Simulation summary

CuAl$_3$ (P$\bar{3}$m1); PET-OMAD-S (machine-learned potential); single-crystal elastic constant C44: 24.61 GPa; Poisson's ratio ν$_H$ in the Hill approximation: 0.354; v$_L$ (polycrystal): 5.547 km s⁻¹; transverse acoustic velocity v$_T$ in polycrystalline form: 2.640 km s⁻¹; elastic Debye temperature θ$_D$: 360.5 K
Sc2TiAlO6 (P4/mmm); SevenNet-l3i5 (machine-learned potential); single-crystal elastic constant C44: 69.67 GPa; Poisson's ratio ν$_H$ in the Hill approximation: 0.314; v$_L$ (polycrystal): 8.589 km s⁻¹; transverse acoustic velocity v$_T$ in polycrystalline form: 4.473 km s⁻¹; elastic Debye temperature θ$_D$: 678.9 K
Y2In3N5 (R-3m); MACE-MPA-0 (machine-learned potential); single-crystal elastic constant C44: 64.76 GPa; Poisson's ratio ν$_H$ in the Hill approximation: 0.273; v$_L$ (polycrystal): 5.817 km s⁻¹; transverse acoustic velocity v$_T$ in polycrystalline form: 3.248 km s⁻¹; elastic Debye temperature θ$_D$: 449.2 K
InGa$_3$SeS$_3$ (P3m1); PET-OMAD-S+D3(BJ) (machine-learned potential); single-crystal elastic constant C44: 12.61 GPa
Ta$_2$Nb$_3$VN$_6$ (P3m1); PET-MAD-S 1.6 (machine-learned potential); single-crystal elastic constant C44: 211.1 GPa; Poisson's ratio ν$_H$ in the Hill approximation: 0.200; v$_L$ (polycrystal): 7.540 km s⁻¹; transverse acoustic velocity v$_T$ in polycrystalline form: 4.618 km s⁻¹; elastic Debye temperature θ$_D$: 693.2 K
CaGeS$_2$ (R$\bar{3}$m); SevenNet-0 (machine-learned potential); single-crystal elastic constant C44: 40.15 GPa
Co$_2$Cu$_3$ (R$\bar{3}$m); EAM (force field); single-crystal elastic constant C44: 45.93 GPa; Poisson's ratio ν$_H$ in the Hill approximation: 0.326; v$_L$ (polycrystal): 4.910 km s⁻¹; transverse acoustic velocity v$_T$ in polycrystalline form: 2.497 km s⁻¹; elastic Debye temperature θ$_D$: 368.5 K
α-Ti (P63/mmc); GFN1-xTB (tight binding); single-crystal elastic constant C44: 46.85 GPa [expt.: C44 46.7 GPa (hexagonal, single crystal, 293 K)]